DFT results

PBE+D4 gives the (010) surface of CuF₄Na₂ in P2₁/c, No. 14 (film 4.6 angstroms in thickness) an electron affinity (EA) of 2.93 eV.
DFT (LDA) gives a two-dimensional structure of GeSSeSn in P2₁/m, No. 11 (layer count 2) an electron affinity (EA) of 4.11 eV.
DFT-PBE predicts that the (010) surface of AsIn₃NP in Cm, No. 8 (film 6.1 angstroms in thickness) has an electron affinity (EA) of 4.35 eV.
DFT-PBEsol gives a two-dimensional structure of C₂GeSi an electron affinity (EA) of 2.76 eV.
DFT-PBEsol predicts that the (110) surface of HgTe (mercury(II) telluride) in F-43m, No. 216 (film 11.5 angstroms in thickness) has an electron affinity (EA) of 4.42 eV. As measured, HgTe (F-43m) has an electron affinity of 5.5 eV.
vdW-DF-cx predicts that the (11-20) surface of AgCuAl2O4 in P-6m2 (4.4 Å film) has an electron affinity (EA) of 3.77 eV.
DFT-r2SCAN gives the (110) surface of hafnon (hafnium(IV) silicate) (film 7.0 angstroms in thickness) an electron affinity (EA) of 3.49 eV.
DFT-PBEsol predicts that the (001) surface of argutite (germanium oxide) (film 5.8 angstroms in thickness) has an electron affinity (EA) of 6.00 eV.
DFT (LDA) predicts that a two-dimensional structure of tetragonal tin(II) oxide (layer count 2) has an electron affinity (EA) of 3.74 eV. As measured, SnO (P4/nmm) has an electron affinity of 3.8 eV (printed film about 4 nm thick, UPS).
DFT-PBEsol predicts that the (11-20) surface of BiP (bismuth monophosphide) in R3m, No. 160 (film 12.2 angstroms in thickness) has an electron affinity (EA) of 4.39 eV.
DFT-PBEsol gives the (010) surface of AlAsAuBr in Cc, No. 9 (film 13.7 angstroms in thickness) an electron affinity (EA) of 3.52 eV.
PBE+D3 predicts that a two-dimensional structure of GaInSeTe in R3m, No. 160 (layer count 2) (remark: doubtful) has an electron affinity (EA) of 3.78 eV.
PBE0@PBE predicts that the (010) surface of As₂GaIn₂P in Cm, No. 8 (film 4.2 angstroms in thickness) has an electron affinity (EA) of 3.00 eV.
DFT-r2SCAN predicts that the (11-20) surface of wurtzite magnesium selenide (film 6.3 angstroms in thickness) has an electron affinity (EA) of 2.93 eV.
WC predicts that the (11-20) surface of AlBNP in R3m, No. 160 (film 6.3 angstroms in thickness) has an electron affinity (EA) of 3.93 eV.
AM05 predicts that the (11-20) surface of Cd2Hg2SeTe3 in P3m1 (6.8 Å film) has an electron affinity (EA) of 3.72 eV.